Calculations on neutral V<sub>Co</sub> in Mg<sub>4</sub>Co (space group I4/m, no. 87) (60-atom host supercell) with r2SCAN+rVV10 yield a density of electronic states g(E) within roughly 0.4 eV on either side of the Fermi level of 0.439 states/eV per atom, a spin polarization near E<sub>F</sub> of -30.36 %, a total spin magnetic moment of the cell of 11.61 μB and a highest spin moment of any atom of 1.467 μB. Calculations on Ga<sub>5</sub>NP<sub>2</sub>As<sub>2</sub> (space group Imm2, no. 44) with PBEsol yield a density of electronic states g(E) within roughly 0.4 eV on either side of the Fermi level of 0.028 states/eV per atom. With LDA, we obtain for Bi<sub>Sb</sub> in NiSnSb (space group R-3m, no. 166) (1 of 8 replaced) a density of electronic states g(E) within roughly 0.4 eV on either side of the Fermi level of 0.511 states/eV per atom. With optB88-vdW, we obtain for Ga substituting for Pt in PtTe2 (space group C2/m) (1 in 12) a density of electronic states g(E) within roughly 0.4 eV on either side of the Fermi level of 0.269 states/eV per atom. With r2SCAN, we obtain for neutral V<sub>Mo</sub> (site 3 of 3) in NbWMo<sub>6</sub> (space group P4/mmm, no. 123) (32-atom host supercell) a density of electronic states g(E) within roughly 0.4 eV on either side of the Fermi level of 0.548 states/eV per atom. With HSE06+D3(BJ), we obtain for neutral Nb<sub>Mo</sub> in NbMoSe<sub>4</sub> (space group R3m, no. 160) (24-atom host supercell) a density of electronic states g(E) within roughly 0.4 eV on either side of the Fermi level of 0.449 states/eV per atom. With HSE06, we obtain for Ti<sub>2</sub>V<sub>2</sub>GeSi (space group P4mm, no. 99) a density of electronic states g(E) within roughly 0.4 eV on either side of the Fermi level of 0.411 states/eV per atom. With PBEsol, we obtain for Hf<sub>2</sub>Ti<sub>3</sub>Nb<sub>3</sub>C<sub>4</sub> (space group P3m1, no. 156) a density of electronic states g(E) within roughly 0.4 eV on either side of the Fermi level of 0.674 states/eV per atom. With BEEF-vdW, we obtain for neutral Sr<sub>Bi</sub> (4-fold site) in SrPd<sub>2</sub>Bi<sub>2</sub> (space group P-1, no. 2) (30-atom host supercell) a density of electronic states g(E) within roughly 0.4 eV on either side of the Fermi level of 0.470 states/eV per atom. Calculations on neutral V<sub>W</sub> (next to 7 Ta and 1 W) in Ta<sub>13</sub>W<sub>3</sub> (space group Amm2, no. 38) (32-atom host supercell) with HSE06 yield a density of electronic states g(E) within roughly 0.4 eV on either side of the Fermi level of 0.923 states/eV per atom. With r2SCAN+D3(BJ), we obtain for Bi<sub>Nb</sub> in 1T-niobium(IV) telluride (space group P-3m1, no. 164) (dopant: Bi, 25%) a density of electronic states g(E) within roughly 0.4 eV on either side of the Fermi level of 0.541 states/eV per atom. With optB88-vdW, we obtain for MoAl4 (space group Cm) a density of electronic states g(E) within roughly 0.4 eV on either side of the Fermi level of 0.364 states/eV per atom. Calculations on a neutral H interstitial in La2ZnGe (space group Fm-3m) (32-atom cell) with HSE06 yield a density of electronic states g(E) within roughly 0.4 eV on either side of the Fermi level of 0.493 states/eV per atom. Calculations on Ti<sub>3</sub>Pd<sub>5</sub> (space group P4/mmm, no. 123) with PBEsol yield a density of electronic states g(E) within roughly 0.4 eV on either side of the Fermi level of 0.766 states/eV per atom. With HSEsol, we obtain for O<sub>N</sub> (site 3 of 3) in Hf<sub>5</sub>NbN<sub>6</sub> (space group P-6m2, no. 187) (1 of 24 replaced) a density of electronic states g(E) within roughly 0.4 eV on either side of the Fermi level of 0.209 states/eV per atom. Calculations on neutral V<sub>Cu</sub> in Co<sub>2</sub>CuAl<sub>2</sub> (space group R-3m, no. 166) (35-atom host supercell) with r2SCAN yield a density of electronic states g(E) within roughly 0.4 eV on either side of the Fermi level of 0.619 states/eV per atom, a spin polarization near E<sub>F</sub> of -41.02 %, a total spin magnetic moment of the cell of 21.03 μB and a highest spin moment of any atom of 1.657 μB. Calculations on neutral V<sub>Ge</sub> (site 4 of 7) in Sn<sub>5</sub>Si<sub>2</sub>Ge<sub>7</sub> (space group R3m, no. 160) (42-atom host supercell) with HSE06 yield a density of electronic states g(E) within roughly 0.4 eV on either side of the Fermi level of 0.156 states/eV per atom. With PBEsol, we obtain for neutral O<sub>i</sub> in Sc<sub>5</sub>Ir<sub>3</sub> (space group P6<sub>3</sub>/mcm, no. 193) (32-atom host supercell) a density of electronic states g(E) within roughly 0.4 eV on either side of the Fermi level of 0.750 states/eV per atom. With SOGGA, we obtain for IrCo<sub>2</sub>NiAl<sub>4</sub> (space group R-3m, no. 166) a density of electronic states g(E) within roughly 0.4 eV on either side of the Fermi level of 0.458 states/eV per atom, a spin polarization near E<sub>F</sub> of 3.09 % and a highest spin moment of any atom of 0.493 μB. Calculations on PtSeTe (space group P3m1) with r2SCAN+D3(BJ) yield a density of electronic states g(E) within roughly 0.4 eV on either side of the Fermi level of 0.328 states/eV per atom. With PBEsol, we obtain for LaPd<sub>2</sub>O<sub>4</sub> (space group I4<sub>1</sub>/a, no. 88) a density of electronic states g(E) within roughly 0.4 eV on either side of the Fermi level of 0.536 states/eV per atom. With LDA, we obtain for neutral Ge<sub>i</sub> in ordered Sn<sub>0.25</sub>Ge<sub>0.3125</sub>Si<sub>0.4375</sub> (space group Cm, no. 8) (32-atom host supercell) a density of electronic states g(E) within roughly 0.4 eV on either side of the Fermi level of 0.233 states/eV per atom. Calculations on Si substituting for As in Ta4AuC2As (space group P-6m2) (1 in 4) with r2SCAN yield a density of electronic states g(E) within roughly 0.4 eV on either side of the Fermi level of 0.351 states/eV per atom. With HISS, we obtain for O<sub>N</sub> in Hf<sub>3</sub>ZrN (space group Pm-3m, no. 221) (1 of 8 replaced) a density of electronic states g(E) within roughly 0.4 eV on either side of the Fermi level of 0.662 states/eV per atom.